Simulation summary

Q: What does DFT (r2SCAN) give for Co$_{2}$CeP$_{2}$ [I4/mmm, No. 139] (remark: doubtful)?
A: The average volume per atom is 14.4 Å³ per atom.

Q: What does DFT (r2SCAN) give for In$_{2}$Ni [Fm$\bar{3}$m, No. 225]?
A: The average volume per atom is 19.6 Å³ per atom.

Q: What does GW (G₀W₀@HSE06) give for SnHg$_{2}$GeP$_{4}$ [I$\bar{4}$, No. 82]?
A: The calculated electronic band gap is 0.63 eV.

Q: What does DFT (PBEsol) give for TaW4 [I4/m]?
A: The softest optical mode frequency at q = 0 (negative if unstable) is 148.8 cm⁻¹.

Q: What does DFT (r2SCAN) give for ZnHgSSe [P3m1, No. 156] ((0001)-plane biaxial strain: +1%)?
A: The softest optical mode frequency at q = 0 (negative if unstable) is 31.85 cm⁻¹, the Tr(κ$_{L}$)/3 at room temperature is 1.050 W/m·K, the lattice thermal conductivity perpendicular to the c axis at room temperature is 1.239 W/m·K, the c-axis κ$_{lat}$ at room temperature is 0.671 W/m·K and the mean κ$_{lat}$ of the monoisotopic crystal at room temperature is 1.057 W/m·K.

Task: estimate the DFT (r2SCAN) result for Hg2Zn6S5Se3 [P3m1].
Answer: softest optical mode frequency at q = 0 (negative if unstable) 11.65 cm⁻¹

Q: What does DFT (PBEsol) give for InSc$_{2}$YN$_{4}$ [P4mm, No. 99] ((001)-plane biaxial strain: +2.25%)?
A: The average volume per atom is 12.7 Å³ per atom.

Q: What does hybrid DFT (HSE06) give for RhBaSbO$_{6}$ [P312, No. 149]?
A: The magnetization M is 0.22 μ_B/atom.

Q: What does DFT (PBEsol) give for Al$_{3}$FeMn$_{5}$ [Fmm2, No. 42]?
A: The incompressibility is 225 GPa.

Task: estimate the DFT (PBEsol) result for Zn$_{2}$Be$_{2}$STe$_{3}$ [Pmm2, No. 25].
Answer: v$_{t}$ (polycrystal) 2.517 km s⁻¹ and Debye temperature from elastic wave velocities 294.9 K

Q: What does vdW-DF-cx give for CuAg$_{2}$Sr [R3m, No. 160]?
A: The average volume per atom is 22.9 Å³ per atom.

Q: What does r2SCAN+D3(BJ) give for Sn$_{3}$S$_{4}$Se$_{2}$ [C2/m, No. 12]?
A: The average volume per atom is 24.3 Å³ per atom.

Q: What does SCAN give for Ni2CuTi [I4/mmm]?
A: The calculated electronic band gap is 0.00 eV.

Q: What does SCAN give for HgLi$_{2}$SiS$_{2}$Se$_{2}$ [C2, No. 5] (remark: doubtful: it includes the strain energy of another functional's geometry)?
A: The E$_{f}$ is -0.90 eV atom⁻¹.

Q: What does hybrid DFT (HSE06) give for ZnMoNb$_{2}$ [P4/mmm, No. 123]?
A: The DOS near E$_{F}$ (about ±0.2 eV) is 0.321 states/eV per atom, the polycrystalline shear modulus in the Voigt-Reuss-Hill approximation is 81.48 GPa, the Young's modulus (Voigt–Reuss–Hill average) is 213.1 GPa, the C11 is 323.9 GPa, the C12 is 131.8 GPa and the C13 is 132.5 GPa.

Q: What does DFT (r2SCAN) give for InRhTiMg [F$\bar{4}$3m, No. 216] (at the lattice parameters of MgTiRhAl)?
A: The softest optical mode frequency at q = 0 (negative if unstable) is 196.2 cm⁻¹.

Q: What does HSE03 give for Ir$_{2}$SrSi$_{2}$ [I4/mmm, No. 139]?
A: The calculated electronic band gap is 0.00 eV.

Q: What does DFT (PBEsol) give for CaBaS$_{2}$ [R$\bar{3}$m, No. 166]?
A: The calculated smallest valence-to-conduction band gap at the same k-point is 2.367 eV.

Task: estimate the MACE-MPA-0 (machine-learned potential) result for Ti6In2O [P-3m1] (remark: doubtful: the cell is unstable against strain in DFT).
Answer: polycrystalline shear modulus in the Voigt-Reuss-Hill approximation 57.44 GPa, Young's modulus (Voigt–Reuss–Hill average) 149.3 GPa, C11 191.6 GPa, C12 91.87 GPa, C13 78.82 GPa and C33 237.3 GPa

Q: What does DFT (PBEsol) give for Ca3IrC4 [C2/m]?
A: The Debye temperature from elastic wave velocities is 347.2 K.

Q: What does PBEsol+D3 give for MgBa$_{2}$F$_{6}$ [I4/mmm, No. 139] (remark: without LO-TO splitting)?
A: The top zone-centre optical mode is 555 cm⁻¹.

Q: What does rev-vdW-DF2 give for TaMgSb [P4/nmm, No. 129]?
A: The DOS near E$_{F}$ (about ±0.2 eV) is 0.753 states/eV per atom.

Task: estimate the TASK result for Hg$_{2}$Cs [Imma, No. 74].
Answer: DOS near E$_{F}$ (about ±0.2 eV) 0.642 states/eV per atom

Q: What does r2SCAN+rVV10 give for Hf2ZrSe4Te2 [P3m1]?
A: The C33 is 36.12 GPa, the C44 is 11.00 GPa and the isotropic Poisson ratio (VRH) is 0.217.